HSE06 gives Mg3Hg2Se2Te3 (Imm2) a calculated smallest direct gap of 1.447 eV.
OFR2 predicts that Pb3Hg3S2Se4 (P-3m1) has a formation energy of -0.39 eV/atom.
LDA predicts that Mg2ScHg intermetallic (I4/mmm) has a density of states within about 0.2 eV of the Fermi level of 0.422 states/eV per atom.
HSE06+D3(BJ) predicts that C4H9NO4Se (Pc) has a calculated band gap of 5.15 eV.